First-principles data

With MACE-MPA-0 (machine-learned potential), we obtain for tetragonal intermetallic Hf$_2$Zr$_2$MnFe$_3$ (P4/mmm) (superlattice period 4 + 4) an enthalpy of formation of -0.2 eV per atom.
Calculations on monoclinic Fe$_2$Mn$_2$Sc$_4$Si$_3$Ge (Pm) (superlattice period 2 + 2) with BEEF-vdW (remark: doubtful: it includes the strain energy of another functional's geometry) yield an enthalpy of formation of -0.6 eV per atom.